First-principles data

[r2SCAN+rVV10] hexagonal Pd2Si (0001) covered by MAX-phase Ti2AlN (0001): work of separation = 4.19 J/m², shortest distance across = 2.48 Å, contact potential = 0.39 eV
[r2SCAN+rVV10] rhombohedral RhF3 (01-12) covered by cubic K2Se (111): work of separation = 1.09 J/m², shortest distance across = 2.45 Å, interface dipole = -4.83 eV
[r2SCAN+rVV10] orthorhombic GeSe (100) covered by CaCu5-type ThIr5 (0001) (remark: this method failed a lab check: work of separation): work of separation = 2.51 J/m²
[r2SCAN+rVV10] orthorhombic AlGaN2 (100) [wurtzite (11-20)] covered by hexagonal ScB2 (11-20) (remark: this method failed a lab check: work of separation): work of separation = 2.93 J/m²
[r2SCAN+rVV10] CaFe2O4-type SrY2O4 (001) covered by tetragonal LaOF (100): work of separation = 1.14 J/m², shortest distance across = 2.26 Å, interface dipole = -1.17 eV
[r2SCAN+rVV10] film of Ag (001) on LaOCl (001) (remark: this method failed a lab check: a work of adhesion's change between two substrates): work of separation = 0.43 J/m², work of adhesion (at most twice the metal's surface energy) = 0.43 J/m², contact angle = 132 degrees
[r2SCAN+rVV10] cubic MgAl2O4 (110) covered by cubic BeS (110): work of separation = 1.37 J/m², shortest distance across = 1.57 Å, interface dipole = 1.02 eV
[r2SCAN+rVV10] monoclinic Bi2Se3O10 (100) covered by cubic PrN (100): work of separation = 0.88 J/m², shortest distance across = 1.72 Å, interface dipole = -2.20 eV